formula  system  theory  Si–Ga nearest-neighbour bond length for charge +2 [Å]  Si–Ga nearest-neighbour bond length for charge 0 [Å]  Si–Ga nearest-neighbour bond length for charge -2 [Å]
luzonite Ga0.75Al0.25As  silicon interstitial (Si_i), ordered alloy  r²SCAN  2.63  2.26  2.30